Simulation summary

A C atom (in C6H10; bonded to 2 H and 2 C; one of 2 alike) of reacted 3-hexyne (inserted into a surface Si-N bond) on amorphous Si3N4 (NH2: 4.3 nm⁻², NH: 4.3 nm⁻²) (adsorbed at an areal density of 0.86/nm²) was studied in r²SCAN ΔSCF on r²SCAN+rVV10 geometries (remark: not checked against measurements; one small patch, and a learned potential made the glass; the surface is metastable, as it has a lower form; other products may be lower), where its core-level C 1s binding-energy shift (relative to C bonded to 2 H and 2 C in gaseous hexyne) equals -2.25 eV, its initial-state part of the C 1s shift (relative to C bonded to 2 H and 2 C in gaseous hexyne) equals -0.83 eV and its final-state (screening) part of the C 1s shift (relative to C bonded to 2 H and 2 C in gaseous hexyne) equals -1.42 eV. Within optB88-vdW//r²SCAN+rVV10, the reaction Ru(dmbd)(CO)3 → C9H9O3Ru* + H* (by C-H scission; Ru(dmbd)(CO)3 = tricarbonyl(2,3-dimethylbutadiene)ruthenium) at a full inhibitor layer of 3-hexyne (bound by hexyne → C6H9* + ½ H2; 3.2 per nm²) on clean Ru(0001) surface (1.57 nm² periodic slab model) (remark: not checked against measurements; the inhibitors move aside, over an unknown barrier) is found to have a transition-state energy relative to the separated reactants of 1.55 eV, an Ea from the adsorbed state of 2.12 eV and an ETS(inhibited) − ETS(uninhibited), each at its best site of 4.42 eV. Within PBEsol (partly with r²SCAN force constants) + T-matrix and Boltzmann transport, P-site C in GaP (gallium phosphide) (defect charge -1, concentration 1e20 cm⁻³, carrier-phonon scattering not included) (remark: the same calculation in r2SCAN missed its lab check on dopants that give free carriers; the defect's scattering is probably a little low) is found to have a mean phonon-defect scattering rate at 0.5 THz (force-constant perturbation only) of 0.0013 ns⁻¹, a mean phonon-defect scattering rate at 1 THz (force-constant perturbation only) of 0.035 ns⁻¹, a mean phonon-defect scattering rate at 1.5 THz (force-constant perturbation only) of 0.31 ns⁻¹, a mean phonon-defect scattering rate at 2 THz (force-constant perturbation only) of 2.4 ns⁻¹ and a mean phonon-defect scattering rate at 3 THz (force-constant perturbation only) of 40 ns⁻¹. Within HSE06 on r²SCAN+rVV10 geometries, Pca2₁ HfO2 with 6.25% Si on the cation sites ((001)-oriented film at -3% biaxial strain, single Hf30Si2O64 special quasirandom structure) (remark: not checked against measurements) is found to have a computed band-gap energy (counting any defect levels) of 5.93 eV. A pair made of a vacancy on the Zr sublattice and H in an interstitial position in HfZrO4 (hafnium zirconium oxide) (Pc) (polar orthorhombic phase, Hf and Zr in alternate (001) planes, charge -1, C1 symmetry, atom: the defect's O, with 1 O, 1 Zr and 2 Hf as neighbours) was studied in r2SCAN, where its maximum eigenvalue of the atom's 3×3 on-site Hessian block (all other atoms frozen) equals 24.3 eV/Å², its self-force constant along the middle principal axis with the rest of the lattice frozen equals 14.9 eV/Å² and its on-site IFC (softest axis, other atoms fixed) equals 4.70 eV/Å². [Cd(NO3)(OH)(H2O)4](aq) (distorted octahedral, singlet, ligand bound by 1 O; ligand, in any protonation state: nitrate) was studied in B3LYP-D4/C-PCM with no outer waters, where its d(Cd–O_ligand) equals 2.463 Å, its Cd–O(hydroxide) bond distance equals 2.152 Å, its shortest Cd–OH2 bond length equals 2.328 Å and its longest Cd–water bond distance equals 2.586 Å. the reaction Ir(acac)(CO)2* → Ir(acac)(CO)* + CO* on Ir(111) (acac: acetylacetonate) was studied in r²SCAN+rVV10//rev-vdW-DF2 (remark: the same calculation in rev-vdW-DF2 missed its lab check), where its energy barrier for the surface reaction from the adsorbed initial state equals 0.35 eV and its TS energy vs. gas-phase reactant equals -3.22 eV. Within PBEsol on r²SCAN geometries, glide on (001) with slip vector 1/2[110] in intermetallic Ni3Ga (Pm-3m) (interplanar spacing 1.77 Å at the slip plane) (remark: not checked against measurements) is found to have an unstable SFE with out-of-plane relaxation only of 1120 mJ/m² and a GSFE at full slip (normal relaxation only) of -29.6 mJ/m². the gas-phase dissociative electron attachment e⁻ + WO2(OH)(OtBu) → WO2(OtBu)⁻ + OH was studied in r²SCAN-D4//ωB97X-D3(BJ) (remark: not checked against measurements), where its Eth (thermochemical, 0 K) equals 3.30 eV. Within PBE0-D3(BJ)/SMD//B3LYP-D4 with no outer waters and a literature proton hydration energy, the reaction [Sc(OH)2(H2O)4]⁺(aq) ⇌ [Sc(OH)3(H2O)3](aq) + H⁺(aq) (remark: the same calculation in ωB97M-V/SMD missed its lab check; the method's mean absolute error on like measurements is 4.1 log units; a structure keeps a stray imaginary mode) is found to have a dissociation constant (pKa, 25 °C) of 9.0. Within a mean-field microkinetic model on rev-vdW-DF2 (worse than guessing on published processes), Rh-on-Rh(111) thermal ALD (pulse sequence: Rh(acac)3, O3, H2) (doses: 10 Pa for 2 s then 100 Pa for 10 s then 100 Pa for 10 s, with 5 s purges, acac: acetylacetonate) (remark: this model missed its lab check; the model has no sink for the precursor's carbon, so any that stays limits growth; the precursor may go on decomposing, so the real window may end far lower; the film may be impure) is found to have a T_min of the ALD window (scan range 50–400 °C) of 125 °C. the gas-phase reaction Y(SiMe3)3 → Y(SiMe3)2 + SiMe3 was studied in r²SCAN-D4//PBE0-D3(BJ) (remark: not checked against measurements), where its bond dissociation energy at 298 K (as an enthalpy) equals 199.9 kJ/mol. The reaction BuSH → SBu* + H* (by S-H scission, opening one of the surface's Si-O bonds; BuSH = butanethiol) on α-cristobalite SiO2(101) surface with 4.9 Si-H groups per nm² (1.63 nm² periodic slab model) was studied in r²SCAN+rVV10 (remark: not checked against measurements), where its E(adsorbed products) − E(separated reactants) equals 0.92 eV. Within RPBE-D3//r²SCAN+rVV10, Ta(NtBu)(NEt2)3 adsorbed on bare Cu2O(111) (associative (non-dissociative) adsorption at 0.81 nm⁻²) (remark: not checked against measurements; the surface is metastable, as it has a lower form) is found to have an E_ads (negative for stable adsorption) of -3.11 eV. the reaction Ni(CH2CHCH2)2(g) + 3 Al(CH3)3(g) → NiAl3(s) + 15/2 C2H2(g) + 11 H2(g) was studied in RPBE//rev-vdW-DF2 (remark: this method missed its lab check, putting depositions too far uphill), where its ΔE_elec of reaction equals 18.36 eV, its reaction free energy at 200 °C with each gas at 1 bar equals 7.76 eV, its reaction free energy at 300 °C with each gas at 1 bar equals 6.02 eV and its reaction free energy at 400 °C with each gas at 1 bar equals 4.26 eV. Within r²SCAN+rVV10 on rescaled rev-vdW-DF2 geometries, Co/Si-terminated CoSi(100) with one Co atom 3.0 Å below the surface replaced by Mg (remark: the same calculation in rev-vdW-DF2 missed its lab check on pure metals; the slab may have a lower magnetic state; the clean slab may be magnetic) is found to have an incorporation energy of Mg in place of Co with respect to crystalline Mg and ferromagnetic crystalline Co of 1.83 eV.